| Crystal | System | Functional | Remark | Electronic reaction energy [eV] | Reaction free energy with each gas at 1 bar (200 °C) [eV] | Reaction free energy with each gas at 1 bar (300 °C) [eV] | Reaction free energy with each gas at 1 bar (400 °C) [eV] |
|---|---|---|---|---|---|---|---|
| reaction 3 Rh(acac)3(g) + 4 SiH3N(CH3)2(g) → Rh3Si4(s) + 4 CH3NCH2(g) + 9 CH3CCH(g) + 63/8 CH2CO(g) + 9/4 CO2(g) + 8 H2(g) + 45/8 H2O(g) | acac: acetylacetonate | r2SCAN+rVV10//rev-vdW-DF2 | this method missed its lab check, putting depositions too far uphill | 31.53 | 6.21 | 1.57 | -3.04 |
| reaction 3 Mo(C6H6)2(g) + SiH4(g) → Mo3Si(s) + 6 C6H6(g) + 2 H2(g) | - | rev-vdW-DF2 | this method missed its lab check, putting depositions too far uphill | -5.93 | -8.75 | -9.32 | -9.90 |
| reaction Ir(acac)3(g) + 9/2 H2(g) → Ir(s) + 3 CH3CHCH2(g) + 3 CH2CO(g) + 3 H2O(g) | acac: acetylacetonate | RPBE//rev-vdW-DF2 | this method missed its lab check, putting depositions too far uphill | 0.75 | -2.83 | -3.62 | -4.39 |
| reaction Ru(cymene)(chd)(g) + 2 CH3CH(CH3)OH(g) → Ru(s) + C6H6(g) + 2 CH3C(CH3)O(g) + 5 C2H4(g) | chd: 1,3-cyclohexadiene, cymene: p-cymene | optB88-vdW//rev-vdW-DF2 | this method missed its lab check, putting depositions too far uphill | 3.41 | -1.26 | -2.13 | -2.98 |
| reaction Mo(N(CH3)2)4(g) + 8/3 NH3(g) → Mo(s) + 10/3 N2(g) + 8 CH4(g) | - | RPBE//rev-vdW-DF2 | this method missed its lab check, putting depositions too far uphill | -5.57 | -11.29 | -12.33 | -13.36 |
| reaction NiCp(NO)(g) + 5 SiH2Cl2(g) → NiSi2(s) + CpH(g) + 3 SiCl2(g) + 4 HCl(g) + NH3(g) + H2O(g) | - | RPBE//rev-vdW-DF2 | this method missed its lab check, putting depositions too far uphill | 2.82 | 0.32 | -0.24 | -0.80 |
| reaction Ta((CH3)3CN)(N(CH3)2)3(g) + 6 Al(C2H5)3(g) → Al3Ta(s) + 3 Al(N(CH3)2)(C2H5)2(g) + (CH3)3CNH2(g) + 12 C2H4(g) + 5 H2(g) | - | rev-vdW-DF2 | this method missed its lab check, putting depositions too far uphill | 8.79 | -1.18 | -2.96 | -4.72 |
| reaction Ti(N(CH3)2)4(g) + 1/2 [Al(N(CH3)2)3]2(g) + 1/2 H2(g) → TiAl(s) + 4 HN(CH3)2(g) + 3 CH3NCH2(g) | - | r2SCAN+rVV10//rev-vdW-DF2 | this method missed its lab check, putting depositions too far uphill | 6.66 | 2.62 | 1.82 | 1.03 |